Simulation summary

DFT-r2SCAN run on rhombohedral Ga₅N₂As₃ (space group R3m), under an applied pressure of 9 GPa finished: lowest zone-center optical phonon frequency (negative if imaginary) = 43.37 cm-1
DFT-r2SCAN run on tetragonal ruthenium oxide RuO₂ (space group P4₂/mnm), +3% biaxial strain parallel to (110), zero out-of-plane strain finished: lowest zone-center optical phonon frequency (negative if imaginary) = 173.7 cm-1
DFT-HSE06 run on SrPt2GeAl (space group I-4m2) finished: lowest zone-center optical phonon frequency (negative if imaginary) = 91.92 cm-1
PET-OMat-S (machine-learned potential) run on B2 CoFe (space group Pm3̄m), (111) plane strained biaxially by -3% (remark: doubtful: this method may have relaxed the cell to another structure than the given one) finished: lowest zone-center optical phonon frequency (negative if imaginary) = 254.6 cm-1
DFT-r2SCAN run on rhombohedral La₂NiSn intermetallic (space group R3m) finished: lowest zone-center optical phonon frequency (negative if imaginary) = 74.08 cm-1
DFT-r2SCAN run on tetragonal Mg₂Y₃Sc intermetallic (space group P4/mmm), uniaxial strain ε = +1.5% along [100] finished: lowest zone-center optical phonon frequency (negative if imaginary) = 78.17 cm-1
DFT-HSE06 run on tetragonal BaZnGa₂Al intermetallic (space group I4̄m2), uniaxial strain ε = +2% along [001] finished: lowest zone-center optical phonon frequency (negative if imaginary) = 80.25 cm-1
MACE-MPA-0 (machine-learned potential) run on tetragonal ordered Mg₀.₂Cd₀.₈O (space group I4̄), uniaxial strain ε = -1.5% along [001] finished: lowest zone-center optical phonon frequency (negative if imaginary) = 80.33 cm-1
PET-OMat-S (machine-learned potential) run on rhombohedral Mn₂Ge₃S₂Se₃ (space group R3m), under an applied pressure of 0.5 GPa finished: lowest zone-center optical phonon frequency (negative if imaginary) = -70.58 cm-1
DFT-PBEsol run on Ba2Br5 (space group Ibam) finished: lowest zone-center optical phonon frequency (negative if imaginary) = 41.58 cm-1
DFT-PBEsol run on monoclinic ordered Hg₀.₅Zn₀.₅Se₀.₇₅Te₀.₂₅ (space group C2) finished: lowest zone-center optical phonon frequency (negative if imaginary) = 28.07 cm-1
DFT-r2SCAN run on Zr2Mo3Ir (space group R-3m), +4.5% shear strain between [11-20] and [1-100] finished: lowest zone-center optical phonon frequency (negative if imaginary) = 107.1 cm-1
r²SCAN+D4 run on hexagonal ordered AuGa₀.₅Al₀.₅O₂ (space group P6̄m2) finished: lowest zone-center optical phonon frequency (negative if imaginary) = 24.64 cm-1, direction-averaged optical dielectric constant = 7.510, static refractive index n(0) averaged over directions = 2.740, Δn (ne − no) = -0.575
DFT-r2SCAN run on rhombohedral YGaCO (space group R3̄m) finished: lowest zone-center optical phonon frequency (negative if imaginary) = 92.00 cm-1, direction-averaged optical dielectric constant = 7.543, static refractive index n(0) averaged over directions = 2.747, Δn (ne − no) = -0.439
DFT-r2SCAN run on hafnon (HfSiO₄), under uniaxial strain of +1.5% in the [001] direction, other dimensions fixed finished: lowest zone-center optical phonon frequency (negative if imaginary) = 143.6 cm-1
DFT-PBEsol run on layered LiNbO₂, under uniaxial strain of -3% in the [112̄0] direction, other dimensions fixed finished: lowest zone-center optical phonon frequency (negative if imaginary) = 72.69 cm-1, direction-averaged optical dielectric constant = 8.446, static refractive index n(0) averaged over directions = 2.906
SOGGA run on cubic cobalt palladium arsenide CoPdAs (space group F4̄3m) finished: lowest zone-center optical phonon frequency (negative if imaginary) = 206.5 cm-1
DFT-r2SCAN run on trigonal cesium strontium bismuth bromide CsSrBiBr₆ (space group P312), (112̄0) plane strained biaxially by -0.8% finished: lowest zone-center optical phonon frequency (negative if imaginary) = 12.52 cm-1, direction-averaged optical dielectric constant = 2.906, static refractive index n(0) averaged over directions = 1.705
DFT-HSE06 run on Ca2Cu4Te3Se (space group Cm), at 3 GPa finished: lowest zone-center optical phonon frequency (negative if imaginary) = 40.70 cm-1
DFT-PBEsol run on cubic Ca₃NSb (space group Pm3̄m), under an applied pressure of 1.5 GPa finished: lowest zone-center optical phonon frequency (negative if imaginary) = 112.8 cm-1, isotropic average of the lattice thermal conductivity tensor at room temperature = 7.072 W/(m·K), average lattice thermal conductivity of the isotopically pure crystal at room temperature = 7.212 W/(m·K)
CHGNet 0.3.0+D3(BJ) (machine-learned potential) run on hexagonal F (space group P6₃/m), under an applied pressure of 1 GPa (remark: doubtful: it relaxed to a cell whose proportions differ from the given one's by over 8%) finished: lowest zone-center optical phonon frequency (negative if imaginary) = 79.39 cm-1
DFT-PBEsol run on triclinic KLa₂TaS₄O₂ (space group P1̄) finished: lowest zone-center optical phonon frequency (negative if imaginary) = 54.74 cm-1, direction-averaged optical dielectric constant = 6.411, static refractive index n(0) averaged over directions = 2.532
DFT-r2SCAN run on trigonal indium gallium aluminum nitride In₃GaAl₂N₆ (space group P3m1), (0001) plane strained biaxially by +1.2% finished: lowest zone-center optical phonon frequency (negative if imaginary) = 56.45 cm-1
DFT-PBEsol run on tetragonal Mg₅PdGa intermetallic (space group P4/mmm) finished: lowest zone-center optical phonon frequency (negative if imaginary) = 103.5 cm-1
PET-OMat-S (machine-learned potential) run on TiRuAl2 (space group F-43m), at 12 GPa finished: lowest zone-center optical phonon frequency (negative if imaginary) = 211.4 cm-1, isotropic average of the lattice thermal conductivity tensor at room temperature = 17.51 W/(m·K), average lattice thermal conductivity of the isotopically pure crystal at room temperature = 18.16 W/(m·K)
PET-MAD-S 1.6 (machine-learned potential) run on GaVO4 (space group I-4) finished: lowest zone-center optical phonon frequency (negative if imaginary) = 91.70 cm-1
DFT-r2SCAN run on rhombohedral RbMgP₃O₆ (space group R3) finished: lowest zone-center optical phonon frequency (negative if imaginary) = 75.48 cm-1, direction-averaged optical dielectric constant = 2.826, static refractive index n(0) averaged over directions = 1.681, Δn (ne − no) = 0.083
DFT-PBEsol run on InGa3NSb3 (space group P3m1) finished: lowest zone-center optical phonon frequency (negative if imaginary) = -80.60 cm-1
DFT-PBEsol run on hexagonal calcium rhodium gallium germanide CaRh₃GaGe (space group P6̄m2) finished: lowest zone-center optical phonon frequency (negative if imaginary) = 62.43 cm-1
DFT-r2SCAN run on ZnAlBO4 (space group I-4), at 12 GPa finished: lowest zone-center optical phonon frequency (negative if imaginary) = 200.9 cm-1, direction-averaged optical dielectric constant = 2.972, static refractive index n(0) averaged over directions = 1.724, Δn (ne − no) = -0.003
DFT-PBEsol run on tetragonal IrRhPt₁₀ intermetallic (space group I4/mmm), under an applied pressure of 1.5 GPa finished: lowest zone-center optical phonon frequency (negative if imaginary) = 53.47 cm-1
DFT-PBEsol run on tetragonal ordered Ge₀.₅Si₀.₅HfSb (space group P4̄m2) finished: lowest zone-center optical phonon frequency (negative if imaginary) = 94.33 cm-1, ρab (phonon-limited, 300 K) = 14.61 micro-ohm cm, ρc (phonon-limited, 300 K) = 48.69 micro-ohm cm, electron-phonon coupling strength λ = 0.317, electronic mean free path at room temperature = 10.10 nm